DFT results

## amorphous ternary oxide containing gallium and zinc in a mole ratio of 1 to 2, Ga atom (bonded to 4 O; 3.85 Å from the defect) at an O vacancy holding two H (charge 0; as two H on metals; the missing O was bonded to 1 Ga and 3 Zn; nearest metals Ga at 1.8 Å, Zn at 2.1 Å, Zn at 2.2 Å, Zn at 3.1 Å and Zn at 3.2 Å)
r2SCAN results
remark: such values missed their lab check; a learned potential made the glass; includes a lasting rearrangement of the glass
quadrupole interaction constant C_Q of the ⁷¹Ga nucleus: 9.4 MHz
asymmetry η_Q of the quadrupole coupling tensor: 0.67

## amorphous ternary oxide containing gallium and zinc in a mole ratio of 2 to 1, Ga atom (bonded to 5 O; 3.67 Å from the defect) at an O vacancy holding one H (charge -1; as H on metal; the missing O was bonded to 3 Ga; nearest metals Ga at 1.5 Å, Ga at 1.7 Å, Ga at 2.1 Å, Zn at 3.6 Å and Ga at 3.6 Å)
LAK on r2SCAN geometries results
remark: such values missed their lab check; a learned potential made the glass; metals trap two of the electrons
quadrupole interaction constant C_Q of the ⁷¹Ga nucleus: -19.8 MHz

## amorphous ternary oxide containing gallium and zinc in a mole ratio of 5 to 1, Ga atom (bonded to 5 O at 1.83 to 2.03 Å), non-defective cell, melt-quench realization 5
r2SCAN with semicore states results
remark: such values missed their lab check; a learned potential made the glass
quadrupole interaction constant C_Q of the ⁷¹Ga nucleus: 19.7 MHz

## amorphous ternary oxide containing indium and gallium in a mole ratio of 1 to 1, Ga atom (with a share of the trapped electrons; neighbours O at 1.91, 1.93 and 1.98 Å; nearest metal Ga at 2.45 Å; 2.26 Å from the defect) at an O vacancy holding one H (charge -1; as H on metal; the missing O was bonded to 2 In and 2 Ga; nearest metals Ga at 2.3 Å, In at 2.3 Å, Ga at 2.5 Å, In at 2.7 Å and Ga at 2.8 Å)
r2SCAN results
remark: such values missed their lab check; a learned potential made the glass; it may ionize in a larger cell; metals trap two of the electrons, and in HSE06 such forms are almost never as stable as charge +1
quadrupole interaction constant C_Q of the ⁷¹Ga nucleus: -28.0 MHz
asymmetry η_Q of the quadrupole coupling tensor: 0.33

## amorphous multicomponent oxide with In, Ga and Zn cations in a mole ratio of 1:4:1, Ga atom (bonded to 4 O at 1.84 to 1.89 Å) (the lower in coupling of 2 such), non-defective cell, melt-quench realization 3
r2SCAN with semicore states results
remark: such values missed their lab check; a learned potential made the glass
quadrupole interaction constant C_Q of the ⁷¹Ga nucleus: 10.9 MHz

## amorphous multicomponent oxide with In, Ga and Zn cations in a mole ratio of 3:1:1, Ga atom (bonded to 5 O; 3.27 Å from the defect) at interstitial H (charge -1; as H on metal; nearest metals Zn at 1.7 Å, In at 1.8 Å, Zn at 2.8 Å, Ga at 3.1 Å and In at 3.2 Å)
HSE06 on r2SCAN geometries results
remark: such values missed their lab check; a learned potential made the glass; usually not the lowest form at this charge
quadrupole interaction constant C_Q of the ⁷¹Ga nucleus: 14.6 MHz

## amorphous multicomponent oxide with In, Ga and Zn cations in a mole ratio of 2:3:1, Ga atom (neighbours O at 1.80, 1.81, 1.89 and 1.90 Å; nearest metal Ga at 3.02 Å; 3.24 Å from the defect) at interstitial H (charge +1; as a hydroxyl; nearest metals Ga at 2.6 Å, In at 2.7 Å, In at 2.7 Å, Zn at 3.2 Å and Ga at 3.2 Å)
r2SCAN results
remark: such values missed their lab check; a learned potential made the glass; includes a lasting rearrangement of the glass
quadrupole interaction constant C_Q of the ⁷¹Ga nucleus: 22.6 MHz
asymmetry η_Q of the quadrupole coupling tensor: 0.66

## amorphous Ga2O3, Ga atom (bonded to 3 O; to 4 O without the defect; 2.56 Å from the defect) at an O vacancy (charge +2; the missing O was bonded to 3 Ga; nearest metals Ga at 2.4 Å, Ga at 2.5 Å, Ga at 2.7 Å, Ga at 3.1 Å and Ga at 3.7 Å)
HSE06 on r2SCAN geometries results
remark: such values missed their lab check; a learned potential made the glass; includes a lasting rearrangement of the glass
quadrupole interaction constant C_Q of the ⁷¹Ga nucleus: 60.7 MHz

## amorphous multicomponent oxide with In, Ga and Zn cations in a mole ratio of 1:1:4, Ga atom (bonded to 4 O; 3.30 Å from the defect) at an O vacancy with one H 3.4 Å away (charge -1; as H on metal; the missing O was bonded to 1 Ga and 2 Zn; the metals nearest to the vacant site are Zn at 1.6 Å, Zn at 1.7 Å, Zn at 2.1 Å, Zn at 2.2 Å and Zn at 3.3 Å)
r2SCAN results
remark: such values missed their lab check; a learned potential made the glass; it may ionize in a larger cell; metals trap two of the electrons, and in HSE06 such forms are almost never as stable as charge +1; includes a lasting rearrangement of the glass
quadrupole interaction constant C_Q of the ⁷¹Ga nucleus: -7.5 MHz
asymmetry η_Q of the quadrupole coupling tensor: 0.45

## amorphous ternary oxide containing indium and gallium in a mole ratio of 1 to 5, Ga atom (bonded to 4 O; to 5 O without the defect; 2.27 Å from the defect) at an O vacancy (charge +2; the missing O was bonded to 4 Ga; nearest metals Ga at 2.1 Å, Ga at 2.3 Å, Ga at 2.4 Å, Ga at 2.7 Å and Ga at 3.1 Å)
r2SCAN results
remark: such values missed their lab check; a learned potential made the glass; includes a lasting rearrangement of the glass
quadrupole interaction constant C_Q of the ⁷¹Ga nucleus: -16.7 MHz
asymmetry η_Q of the quadrupole coupling tensor: 0.30

## amorphous ternary oxide containing gallium and zinc in a mole ratio of 1 to 1, Ga atom (bonded to 4 O at 1.83 to 1.90 Å), non-defective cell, melt-quench realization 8
LAK on r2SCAN geometries results
remark: such values missed their lab check; a learned potential made the glass; the sign means little, as η is near 1
quadrupole interaction constant C_Q of the ⁷¹Ga nucleus: 13.6 MHz

## amorphous InGaZnO4 cooled from the melt at 3 K/ps, Ga atom (bonded to 4 O at 1.81 to 1.88 Å) (the highest in coupling of 3 such), non-defective cell, melt-quench realization 6
LAK on r2SCAN geometries results
remark: such values missed their lab check; a learned potential made the glass
quadrupole interaction constant C_Q of the ⁷¹Ga nucleus: 16.4 MHz